First-principles data

We ran LDA on Zr3AlO (Cmcm) (+1% biaxial strain in the (001) plane) and found that its density of states within about 0.2 eV of the Fermi level is 0.586 states/eV per atom.
We ran HSE06 on AuNiS2 (P2/c) and found that its density of states within about 0.2 eV of the Fermi level is 0.501 states/eV per atom.